DFT results

[DFT-HSE06] NaLaScNbO6 [R3]: Θ_D (elastic) = 439.4 K
[DFT-PBEsol] In2Ga5N4As3 [Cm]: atomic volume = 16.6 Å³ per atom
[DFT-HSE06] Ti4PtAg [P4/mmm, tetragonal]: near-Fermi-level density of states (DOS, window half-width ≈ 0.2 eV) = 0.427 states/eV per atom
[optB88-vdW] Ba2SrH3O3Br3 [R3, rhombohedral]: atomic volume = 21.6 Å³ per atom
[BEEF-vdW] RhPdZnAl [P4mm, tetragonal]: near-Fermi-level density of states (DOS, window half-width ≈ 0.2 eV) = 0.367 states/eV per atom, Fermi-surface average of v_F = 5.426 10⁵ m/s, direction-averaged Drude plasma frequency = 5.292 eV, ħω_p,ab = 5.518 eV, (ρλ)_avg over directions = 13.46 10⁻¹⁶ Ω m², ρλ figure of merit for basal-plane transport = 12.52 10⁻¹⁶ Ω m²
[optB86b-vdW] AlGeTe2 [R-3m]: near-Fermi-level density of states (DOS, window half-width ≈ 0.2 eV) = 0.355 states/eV per atom, Fermi-surface average of v_F = 7.672 10⁵ m/s
[rev-vdW-DF2] MgAgSn [P6_3/mmc, hexagonal] (remark: doubtful): near-Fermi-level density of states (DOS, window half-width ≈ 0.2 eV) = 0.429 states/eV per atom
[DFT-r2SCAN] CdCN2 [R-3m, rhombohedral]: directionally averaged lattice thermal conductivity κ_L at room temperature = 7.759 W/m-K, 300 K lattice thermal conductivity (LTC) transverse to the c axis = 6.593 W/m-K, lattice thermal conductivity κ_L along c at room temperature = 10.09 W/m-K, Tr(κ_L)/3 at room temperature with zero isotopic mass variance = 7.832 W/m-K
[optB88-vdW] SrCuNiP2 [I-4m2]: enthalpy of formation = -0.70 eV/atom
[PBEsol+SOC] CuPt-ordered Ga2AsSb [R3m, rhombohedral]: near-Fermi-level density of states (DOS, window half-width ≈ 0.2 eV) = 0.026 states/eV per atom
[N12] VCuAs [P4/nmm, tetragonal]: enthalpy of formation = -0.32 eV/atom
[DFT-HSE06] CaNi2Sn2O7 [I4/mmm] (remark: not the ground state): net magnetization = 0.33 Bohr magnetons per atom
[DFT-r2SCAN] Ti2Nb4C3 [P-3m1]: enthalpy of formation = -0.65 eV/atom
[PET-OMat-S (machine-learned potential)] DyIrSi3 [I4mm, tetragonal], -2% [100] uniaxial strain: atomic volume = 17.1 Å³ per atom
[DFT-r2SCAN] TlZnF3 [Pm-3m, cubic]: atomic volume = 14.0 Å³ per atom
[DFT-PBEsol] Ti2SnO6 [P-31m]: static dielectric constant = 47.3